Calculated properties

ordered TiGa₀.₂₅Al₀.₇₅ in Pmmm; r2SCAN; K_0 117 GPa
In₃Ta₃O₆(BO₃)₂ in P6̄2m; r2SCAN shifted to the HSE06 gap; ordinary index n_o at 589 nm (E ⊥ c) 2.37; refractive index n in the crystallographic c direction at λ = 589 nm 2.41
FePtInO₆ in P4₂nm; r2SCAN+U; in-plane (ab) hole effective mass 3.7 m_e; m_h* along c 4.1 m_e
Pt in P6₃/mmc; r2SCAN; mass density 21.1 g/cm3; vs expt.: Pt (native platinum, Fm-3m): density = 21.45 g/cm³
CuH₈C₁₀O₄F₆ in P1̄; HSE06; largest sphere-integrated Cu moment magnitude 0.73 Bohr magnetons
HfPd₅Sb in P4/mmm; r2SCAN; Hf 5d partial density of states at the Fermi level per eV per Hf atom 0.29; Pd 4d partial density of states at the Fermi level per eV per Pd atom 0.17; Sb 5s partial density of states at the Fermi level per eV per Sb atom 0.11; Sb 5p partial density of states at the Fermi level per eV per Sb atom 0.43
SrMg₆Cu₆ in Immm; r2SCAN; E_f -0.04 eV per atom
Sr₂LuRuO₆ in P2₁/c; r2SCAN; electron DOS mass m_de 1.9 m_e; effective density of states for electrons at T = 300 K 6.3e+19 per cm³; CB1–CB2 separation within the CBM spin channel 0.38 eV; hole effective mass 4.2 m_e; hole density-of-states effective mass 5.8 m_e; valence band effective density of states N_v at 300 K 3.5e+20 per cm³
NiAuBi in F-43m; r2SCAN; real part of the relative permittivity at 633 nm -5.0; imaginary relative permittivity (2nk) at 633 nm 28
gamma-ZrH; r2SCAN (remark: metallic, and in good metals electrons carry most of the heat); ratio of bulk to shear moduli (K/G) 3.08; compressional wave velocity 5.42 km/s; transverse acoustic velocity 2.58 km/s; average sound velocity 2.90 km/s; Debye temperature 366 K; κ_min 1.1 W/(m·K)
C₅H₅AlBr₃N in P2₁/c; r2SCAN + SOC; spin splitting ΔE_VB 0.00 meV; k-linear spin-splitting coefficient of the valence band 0.00 eV Å; conduction-band spin splitting Δ_c 0.00 meV; CB spin-splitting coefficient α 0.00 eV Å
IrSn₂ in Cmce; r2SCAN; ⟨q_Bader⟩(Ir) -1.25 e; ⟨q_Bader⟩(Sn) 0.63 e